Computed values

- a-SiO2 (4.1 Si-CH3/nm²), reaction RuO4 → RuO4 (which only trades O with the surface, and is left with no bond to it), 1.45 nm² periodic slab model: optB88-vdW//r2SCAN+rVV10 (remark: r2SCAN+rVV10 missed its lab check on barriers; a lower path may exist; a lower, reacted state exists; may include the release of crowding strain; one patch of a glass that a learned potential made; the saddle may be that of another motion; the slab may have a lower form) activation barrier relative to the adsorbed state 2.51 eV
- (001)-(2×1) surface of Si, clean away from the reaction site, reaction Ge2H5* → GeH2* + GeH3* (decomposition of an adsorbed fragment; the group's GeH3 moves to a surface Si atom that is bonded to its site, and its Ge atom bonds to a surface Si atom that is bonded to its site) at neighbouring atoms of two dimers in one row (Si-Ge2H5 and Si-H), 2.36 nm² simulation cell: rev-vdW-DF2//r2SCAN+rVV10 (remark: r2SCAN+rVV10 missed its lab check on barriers; a state with two lone dangling bonds may have a lower, spin-polarized form) barrier height 0.31 eV, activation energy for the back reaction 0.40 eV